According to DFT (r2SCAN), AgRuSc₂ [P4/mmm] has a 3d-projected electron count per Sc site in the occupied bands of 1.8, a normalized first moment of the occupied Sc 3d projected density of states about EF of -2.04 eV, a 4d-projected electron count per Ru site in the occupied bands of 7.5, a normalized first moment of the occupied Ru 4d projected density of states about EF of -2.24 eV, a 4d-projected electron count per Ag site in the occupied bands of 9.8 and a normalized first moment of the occupied Ag 4d projected density of states about EF of -5.42 eV.
At the r2SCAN+rVV10 level, RbCmSiS₄ [Pnma] shows a 3p-projected electron count per S site in the occupied bands of 4.7 and a DOS-weighted average of E − E_VBM over occupied S 3p states of -1.93 eV.
According to DFT (r2SCAN), InOY₂Zr [P4/mmm] has a 4d-projected electron count per Y site in the occupied bands of 2.1, a normalized first moment of the occupied Y 4d projected density of states about EF of -2.21 eV, a 4d-projected electron count per Zr site in the occupied bands of 2.8, a normalized first moment of the occupied Zr 4d projected density of states about EF of -1.96 eV, a 5s-projected electron count per In site in the occupied bands of 1.1 and a normalized first moment of the occupied In 5s projected density of states about EF of -6.22 eV.
At the DFT (r2SCAN) level, IrRhSi₄Y₂ [Amm2] shows a 3p-projected electron count per Si site in the occupied bands of 2.8 and a normalized first moment of the occupied Si 3p projected density of states about EF of -3.75 eV.